First-principles data

| formula | space group | system | functional | remark | ⁹¹Zr Fermi contact term A<sub>iso</sub> [MHz] |
|---|---|---|---|---|---|
| HfZrO4 | Pc | Ta on Hf's site next to a vacancy of O, polar orthorhombic phase, Hf and Zr in alternate (001) planes, charge -2, spin 1/2, on the O site with 1 Hf and 2 Zr at a mean 2.11 Å, about C1 symmetry, nucleus: Zr with 6 O at 2.16 to 2.46 Å and 1 Ta at 2.83 Å, 2.83 Å from the atom with the most spin | r2SCAN on HSE06 geometries | hardly checked against measurements for such a metal; the isotropic part is numerically unsure by about 3 MHz; the isotropic part lacks core polarization; in a test radical the isotropic part was over 25% off the all-electron value | 20.6 |
| monoclinic zirconia | - | Ir atom occupying a Zr lattice site (IrZr), charge 0, spin 1/2, about C1 symmetry, nucleus: Zr with 7 O at 2.05 to 2.26 Å, 3.2 Å from the atom with the most spin | HSE06 hybrid DFT | hardly checked against measurements for such a metal; the isotropic part is numerically unsure by about 3 MHz; the isotropic part lacks core polarization | -16.0 |